Computed values

Q: What does MACE-MPA-0 (machine-learned potential) give for a neutral indium-site vacancy (V_In) (next to 3 As and 1 Sb) in In4PAs2Sb (space group Pm) (32-atom cell, from the pure elements)?
A: The formation energy is 1.74 eV.

Q: What does TPSS give for GeSb2S2Te2 (space group R3m) (remark: doubtful: it includes the strain energy of another functional's geometry)?
A: The ΔEf is -0.13 eV/atom.